First-principles data

Si [Fd-3m], In on Si's site at the perfect screw dislocation, Burgers vector 1/2⟨110⟩, line along ⟨110⟩, core structure: glide set, reconstructed with a double period, one defect per 15.4 Å of line | r2SCAN (remark: this method missed its lab check) | defect–dislocation binding energy for q = -1, positive for attraction 0.54 eV | defect–dislocation binding energy for q = 0, positive for attraction 0.72 eV
Mo (molybdenum) [Im3̄m, No. 229], substitutional Sn on the Mo site at the 1/2⟨111⟩ 71° mixed dislocation, 1/2⟨111⟩(110) slip system, dislocation line along ⟨111⟩, one defect every 8.1 Å along the dislocation | PBEsol (remark: the same calculation in r2SCAN missed its lab check in other metals) | defect–dislocation interaction energy, with attraction counted as positive 0.89 eV
SiC (silicon carbide) [P6₃mc, No. 186], C interstitial at the C-core 30° basal Shockley partial dislocation, 4H polytype, Burgers vector 1/3⟨1-100⟩, line along ⟨11-20⟩, glide plane (0001), core structure: glide set, with its core atoms paired along the line, one defect per 12.3 Å of line | r2SCAN (remark: this method missed its lab check in Si; the core shifts or is rebuilt, so it depends on the defects' spacing) | defect–dislocation binding energy for q = 0, positive for attraction 4.77 eV | defect–dislocation binding energy for q = +2, positive for attraction 4.01 eV | defect–dislocation binding energy for q = +1, positive for attraction 4.57 eV
GaAs [F-43m], Fe on Ga's site at the Ga core of the 30° Shockley partial, Burgers vector 1/6⟨112⟩, line along ⟨110⟩, glide plane (111), core structure: glide set, with its core atoms paired along the line, one defect per 16.0 Å of line | r2SCAN (remark: this method missed its lab check in Si; includes the potential of a charged line, which depends on the cell) | defect–dislocation binding energy at E_F = E_V + 0.18 eV, positive for attraction 0.39 eV | defect–dislocation binding energy at E_F = E_V + 0.88 eV, positive for attraction 0.13 eV